According to r2SCAN+rVV10 shifted to the HSE06 gap, CuCs₃TeS₉ (space group Cmce) has a calculated absorption onset energy minus bandgap of 0.12 eV, an optical absorption edge at 10 μm⁻¹ (direct transitions only) of 3.05 eV, a direct absorption coefficient at 589 nm of 0.00 per μm and an ideal solar conversion efficiency of a 0.5 micron thick PV cell without phonon-assisted absorption of 12.3 %.

According to r2SCAN shifted to the HSE06 gap, CrSr₃N₃ (space group Cmcm) has a calculated absorption onset energy minus bandgap of 0.00 eV, an optical absorption edge at 10 μm⁻¹ (direct transitions only) of 1.93 eV, a direct absorption coefficient at 589 nm of 9.6 per μm and an ideal solar conversion efficiency of a 0.5 micron thick PV cell without phonon-assisted absorption of 31.7 %.

According to r2SCAN shifted to the HSE06 gap, tetragonal ZnP₂ has a calculated absorption onset energy minus bandgap of 0.48 eV, an optical absorption edge at 10 μm⁻¹ (direct transitions only) of 3.02 eV, a direct absorption coefficient at 589 nm of 0.00 per μm and an ideal solar conversion efficiency of a 0.5 micron thick PV cell without phonon-assisted absorption of 8.6 %.

At the r2SCAN shifted to the HSE06 gap level, SrLa2RhO6 (space group P21/c) shows a calculated absorption onset energy minus bandgap of 0.16 eV, an optical absorption edge at 10 μm⁻¹ (direct transitions only) of 1.93 eV, a direct absorption coefficient at 589 nm of 24 per μm and an ideal solar conversion efficiency of a 0.5 micron thick PV cell without phonon-assisted absorption of 13.8 %.

According to r2SCAN+rVV10 shifted to the HSE06 gap, ZrCuKCl₆ (space group P3̄1c) has a calculated absorption onset energy minus bandgap of 0.00 eV, an optical absorption edge at 10 μm⁻¹ (direct transitions only) of 2.71 eV, a direct absorption coefficient at 589 nm of 0.00 per μm and an ideal solar conversion efficiency of a 0.5 micron thick PV cell without phonon-assisted absorption of 8.3 %.

According to r2SCAN+rVV10 shifted to the HSE06 gap, SiTeCl (space group C2/m) has a calculated absorption onset energy minus bandgap of 0.82 eV, an optical absorption edge at 10 μm⁻¹ (direct transitions only) of 3.52 eV, a direct absorption coefficient at 589 nm of 0.00 per μm and an ideal solar conversion efficiency of a 0.5 micron thick PV cell without phonon-assisted absorption of 4.5 %.

At the r2SCAN+U shifted to the HSE06 gap level, Ba3VO5 (space group P4/ncc) shows a calculated absorption onset energy minus bandgap of 0.98 eV, an optical absorption edge at 10 μm⁻¹ (direct transitions only) of 5.78 eV, a direct absorption coefficient at 589 nm of 0.00 per μm and an ideal solar conversion efficiency of a 0.5 micron thick PV cell without phonon-assisted absorption of 2.3 %.

At the r2SCAN+rVV10 shifted to the HSE06 gap level, AgCd2AlSe4 (space group I-42m) shows a calculated absorption onset energy minus bandgap of 0.13 eV, an optical absorption edge at 10 μm⁻¹ (direct transitions only) of 3.33 eV, a direct absorption coefficient at 589 nm of 2.6 per μm and an ideal solar conversion efficiency of a 0.5 micron thick PV cell without phonon-assisted absorption of 22.4 %.

According to r2SCAN+rVV10 shifted to the HSE06 gap, PdY₆Br₁₀ (space group P1̄) has a calculated absorption onset energy minus bandgap of 0.15 eV, an optical absorption edge at 10 μm⁻¹ (direct transitions only) of 1.10 eV, a direct absorption coefficient at 589 nm of 9.3 per μm and an ideal solar conversion efficiency of a 0.5 micron thick PV cell without phonon-assisted absorption of 20.7 %.

According to r2SCAN+rVV10 shifted to the HSE06 gap, orthorhombic BiSbSe3 (space group Pnma) has a calculated absorption onset energy minus bandgap of 0.10 eV, an optical absorption edge at 10 μm⁻¹ (direct transitions only) of 1.87 eV, a direct absorption coefficient at 589 nm of 21 per μm and an ideal solar conversion efficiency of a 0.5 micron thick PV cell without phonon-assisted absorption of 29.7 %.

According to r2SCAN shifted to the HSE06 gap, RuTe₂O₆ (space group P2₁/c) has a calculated absorption onset energy minus bandgap of 0.05 eV, an optical absorption edge at 10 μm⁻¹ (direct transitions only) of 3.07 eV, a direct absorption coefficient at 589 nm of 0.24 per μm and an ideal solar conversion efficiency of a 0.5 micron thick PV cell without phonon-assisted absorption of 16.9 %.

At the r2SCAN+rVV10 shifted to the HSE06 gap level, PbKRbS₂ (space group C2/m) shows a calculated absorption onset energy minus bandgap of 0.32 eV, an optical absorption edge at 10 μm⁻¹ (direct transitions only) of 3.40 eV, a direct absorption coefficient at 589 nm of 4.2 per μm and an ideal solar conversion efficiency of a 0.5 micron thick PV cell without phonon-assisted absorption of 19.3 %.

At the r2SCAN+rVV10 shifted to the HSE06 gap level, Cs₂GeI₂Cl₄ (space group I4/mmm) shows a calculated absorption onset energy minus bandgap of 0.45 eV, an optical absorption edge at 10 μm⁻¹ (direct transitions only) of 2.69 eV, a direct absorption coefficient at 589 nm of 1.7 per μm and an ideal solar conversion efficiency of a 0.5 micron thick PV cell without phonon-assisted absorption of 18.3 %.

According to r2SCAN+rVV10 shifted to the HSE06 gap, CuKCsCl₄ (space group P2₁/m) has a calculated absorption onset energy minus bandgap of 0.01 eV, an optical absorption edge at 10 μm⁻¹ (direct transitions only) of 2.54 eV, a direct absorption coefficient at 589 nm of 0.00 per μm and an ideal solar conversion efficiency of a 0.5 micron thick PV cell without phonon-assisted absorption of 11.4 %.

At the r2SCAN shifted to the HSE06 gap+SOC level, Fr2PbBr2Cl2 (space group I4/mmm) shows a calculated absorption onset energy minus bandgap of 0.00 eV, an optical absorption edge at 10 μm⁻¹ (direct transitions only) of 3.72 eV, a direct absorption coefficient at 589 nm of 0.00 per μm and an ideal solar conversion efficiency of a 0.5 micron thick PV cell without phonon-assisted absorption of 15.5 %.

At the r2SCAN+rVV10 shifted to the HSE06 gap level, Gd2TeSe2 (space group Immm) shows a calculated absorption onset energy minus bandgap of 0.35 eV, an optical absorption edge at 10 μm⁻¹ (direct transitions only) of 2.71 eV, a direct absorption coefficient at 589 nm of 0.00 per μm and an ideal solar conversion efficiency of a 0.5 micron thick PV cell without phonon-assisted absorption of 11.2 %.